According to r2SCAN, a substitutional Br impurity at the O site (Br_O) (next to 2 Ba and 4 Sr) in BaSr3O4 [Pm-3m] (1 in 16) has an a-axis lattice constant of 5.344 angstrom, an average bond length at the dopant site (6 nearest neighbors) of 2.916 angstrom and a volume change per atom of 4.190 %.
At the r2SCAN level, Ir at a substitutional site (Ir_Ge) in germanium [P-3m1] (1 in 36) shows an a-axis lattice constant of 3.999 angstrom, a lattice constant c of 6.571 angstrom, an average bond length at the dopant site (4 nearest neighbors) of 2.373 angstrom and a volume change per atom of -0.136 %.
According to r2SCAN, Sn substituting for Mg (13-fold site) in Mg2Ga [P-62m] (1 in 18) has an a-axis lattice constant of 7.773 angstrom, a lattice constant c of 3.419 angstrom, an average bond length at the dopant site (13 nearest neighbors) of 3.162 angstrom and a volume change per atom of 1.307 %.
According to r2SCAN, CoAl12 [Im-3] has an a-axis lattice constant of 7.416 angstrom, a ρ of 3.116 g/cm3, an average nearest-neighbour interatomic distance of 2.656 angstrom and a shortest nearest-neighbor distance of 2.656 angstrom.
At the r2SCAN level, a substitutional Sn impurity at the Sb site (Sn_Sb) in LiMnSb [P4/nmm] (1 in 8) shows an a-axis lattice constant of 4.492 angstrom, a lattice constant c of 6.683 angstrom, an average bond length at the dopant site (8 nearest neighbors) of 2.788 angstrom and a volume change per atom of -0.294 %.
According to r2SCAN, CsRu2As2 [I4/mmm] has an a-axis lattice constant of 4.064 angstrom, a lattice constant c of 14.75 angstrom, a ρ of 6.610 g/cm3, an average nearest-neighbour interatomic distance of 2.681 angstrom and a shortest nearest-neighbor distance of 2.419 angstrom.
At the r2SCAN level, a substitutional Li impurity at the Ag site (Li_Ag) (6-fold site) in Zr3Ag3S8 [R-3m] (1 in 6) shows an a-axis lattice constant of 7.571 angstrom, a lattice constant c of 18.76 angstrom, an average bond length at the dopant site (6 nearest neighbors) of 2.674 angstrom and a volume change per atom of -0.630 %.
According to r2SCAN, a substitutional Na impurity at the Ba site (Na_Ba) in barium orthogermanate [I4/mmm] (1 in 10) has an a-axis lattice constant of 3.976 angstrom, a lattice constant c of 13.01 angstrom, an average bond length at the dopant site (9 nearest neighbors) of 2.728 angstrom and a volume change per atom of -1.122 %.
At the r2SCAN level, a substitutional Hg impurity at the Zn site (Hg_Zn) in Pd7Au3Zn2 [Fmmm] (1 in 6) shows an a-axis lattice constant of 5.710 angstrom, a lattice parameter b of 7.600 angstrom, a lattice constant c of 17.14 angstrom, an average bond length at the dopant site (12 nearest neighbors) of 2.846 angstrom and a volume change per atom of 1.208 %.
At the r2SCAN+rVV10 level, P substituting for Te (site 2 of 7) in HfPd3Te7Se [P3m1] (1 in 21) shows an a-axis lattice constant of 3.978 angstrom, a lattice constant c of 22.33 angstrom, an average bond length at the dopant site (3 nearest neighbors) of 2.401 angstrom and a volume change per atom of -1.165 %.
According to PBEsol, CsNa2CuS2 [I4/mmm] has an a-axis lattice constant of 4.926 angstrom, a lattice constant c of 13.52 angstrom, a ρ of 3.102 g/cm3, an average nearest-neighbour interatomic distance of 2.556 angstrom and a shortest nearest-neighbor distance of 2.100 angstrom.
According to r2SCAN+D3(BJ), a substitutional In impurity at the Sn site (In_Sn) (site 4 of 5) in Sn5S4Se6 [P3m1] (1 in 15) has an a-axis lattice constant of 3.752 angstrom, a lattice constant c of 30.66 angstrom, an average bond length at the dopant site (6 nearest neighbors) of 2.696 angstrom and a volume change per atom of -0.103 %.